Computed values

| formula | symmetry | system | method | remark | result |
|---|---|---|---|---|---|
| monoclinic ordered Sn0.125Ge0.4375Si0.4375 | #6 | - | r2SCAN+SOC | - | calculated E_LUMO − E_HOMO 0.067 eV |
| YScPd2 | - | slab model of the (110) surface, about 7 Å thick, with Ni for the outermost Pd | DFT-r2SCAN | - | work function 3.31 eV |
| orthorhombic BaLaCuS3 | #63 | - | DFT-PBEsol | - | median of the optical transition energies 5.295 eV; hole effective mass (harmonic mean over directions) 0.689 m_e |
| tetragonal YPt3P | #107 | - | DFT-PBEsol | - | C33 328.5 GPa; C44 70.68 GPa; ν (Hill average) 0.337; longitudinal sound speed in the polycrystalline material 4.548 km/s; speed of sound (shear waves, polycrystal) 2.258 km/s; Debye temperature (elastic) 293.5 K |
| 3C-SiC | #216 | W replacing Si (W_Si), 1 in 27 | DFT-r2SCAN | - | unit-cell edge length a 4.377 Å; mean dopant–neighbour distance over the 4 closest atoms 2.021 Å; volume change per atom 1.438 % |
| monoclinic ordered Hf0.25Zr0.5Ti0.25N(010) | #12 | 4.7 Å film | AM05 | - | density of states within about 0.2 eV of the Fermi energy 0.594 states/eV per atom |
| trigonal LaNiO6At | #149 | neutral O self-interstitial (O_i), 27-atom cell | DFT-PBEsol | doubtful: the cell isn't fully relaxed | total magnetic moment per cell 1.56 μB; largest single-site spin moment (m_max) 0.103 μB |
| RhCo2Ni | P3m1 | - | DFT-r2SCAN | - | density of states within about 0.2 eV of the Fermi energy 0.817 states/eV per atom; Fermi velocity averaged over the Fermi surface 3.569 10⁵ m/s; electron spin polarization in an energy window around E_F -57.93 %; largest single-site spin moment (m_max) 1.930 μB |
| monoclinic Li3Ba2NbN4(001) | #15 | 14.3 Å film | HISS+SOC | - | calculated direct band gap 2.672 eV |
| rhombohedral Sc4Ir3Ag(11-20) | #166 | 6.8 Å film | DFT-r2SCAN | - | mean NN distance 2.708 Å; geometric slab thickness excluding atomic radii 4.793 Å; shortest interatomic distance 2.610 Å |
| tetragonal TiVC(110) | #122 | 9.7 Å film | DFT-PBEsol | - | density of states within about 0.2 eV of the Fermi energy 0.946 states/eV per atom |
| rhombohedral NaIrPb2O6 | #146 | In replacing Pb (In_Pb) (site 1 of 2), 1 in 6 | r2SCAN-L | doubtful: it includes the strain energy of another functional's geometry | substitution energy -0.94 eV |